Compound & Symmetry & Method & Result \\
\hline
monoclinic TaNb$_{3}$N$_{4}$O$_{4}$ & Cm & PBEsol & calculated density 5.999 g/cc; average nearest-neighbor distance ⟨d$_{NN}$⟩ 1.938 Å; lattice parameter a 13.02 Å; cell parameter along the b axis 3.852 Å; lattice parameter c 6.718 Å; β (conventional cell) 107.7 degrees \\
tetragonal HfZr$_{3}$Si$_{4}$S$_{4}$ & I4mm & PBEsol & calculated density 5.813 g/cc; average nearest-neighbor distance ⟨d$_{NN}$⟩ 2.582 Å; lattice parameter a 4.959 Å; lattice parameter c 16.09 Å; Zr–neighbour distance averaged over the 9 closest atoms 2.726 Å; Hf–neighbour distance averaged over the 9 closest atoms 2.718 Å \\
monoclinic Ga$_{2}$LuScO$_{6}$ & Cm & PBEsol & calculated density 6.445 g/cc; average nearest-neighbor distance ⟨d$_{NN}$⟩ 1.952 Å; lattice parameter a 12.23 Å; cell parameter along the b axis 3.135 Å; lattice parameter c 6.431 Å; β (conventional cell) 107.9 degrees \\
KNaTeO3 & P3, trigonal & r2SCAN & calculated density 3.710 g/cc; average nearest-neighbor distance ⟨d$_{NN}$⟩ 2.092 Å; lattice parameter a 6.047 Å; lattice parameter c 6.720 Å; K–neighbour distance averaged over the 6 closest atoms 2.761 Å; Na–neighbour distance averaged over the 6 closest atoms 2.680 Å \\